Within r²SCAN, Ca8CdTl2 (C2/m) is found to have a partial DOS of Ca 3d states at EF per eV and Ca atom of 0.28, a partial DOS of Cd 4d states at EF per eV and Cd atom of 0.005, a partial DOS of Tl 6s states at EF per eV and Tl atom of 0.003 and a partial DOS of Tl 6p states at EF per eV and Tl atom of 0.23.